When a free-standing (011) film of 7 cation layers cut from polar orthorhombic (Pca21) HfO2 (polar axis c, bare) is calculated with HSE06 on r2SCAN+rVV10 geometries (remark: not checked against measurements; it may have no barrier to the lower form; only metastable; the k-mesh can miss a band edge), the electron affinity (from the bulk band edge, polarization's positive face) is -0.14 eV and the electron affinity (from the bulk band edge, polarization's negative face) is 2.05 eV.